[r²SCAN+rVV10] hydroxylated (-111) face of monoclinic-phase HfO2 bearing 2.3 terminal and 2.3 bridging OH groups per square nanometer, surface Hf atom (bonded to 7 O; 1.6 Å below the adsorbate-free surface's top heavy atom) beside intact adsorbed acetone, at a coverage of 0.76/nm² (remark: a bond of the surface opens): smallest bond length d(Hf–O) = 2.06 Å, longest Hf–O bond length = 2.29 Å